{"formula": "ZrSiC2", "sg": "P63mc", "case": "ε_biax = -1.5% in the (0001) plane", "xc": "DFT-PBEsol", "strain energy per atom [meV/atom]": 6.529, "average of the two in-plane principal stresses (tension taken as positive) [GPa]": -5.271}
{"formula": "Ga2InY3La3Ge3", "sg": "C2", "case": "under biaxial strain of +3% in the (001) plane, other dimensions fixed", "xc": "PET-OMat-S (machine-learned potential)", "strain energy per atom [meV/atom]": 20.55, "average of the two in-plane principal stresses (tension taken as positive) [GPa]": 3.855}
{"formula": "MgSiO3 post-perovskite", "case": "+1% [010] uniaxial strain", "xc": "PET-OMat-S (machine-learned potential)", "strain energy per atom [meV/atom]": 0.995, "uniaxial stress (tension positive) [GPa]": 3.728}
{"formula": "LaAuSe2", "sg": "Pnnm", "case": "-4.5% biaxial strain in the (010) plane, other dimensions held", "xc": "PET-OMat-S+D3(BJ) (machine-learned potential)", "strain energy per atom [meV/atom]": 33.54, "average of the two in-plane principal stresses (tension taken as positive) [GPa]": -4.840}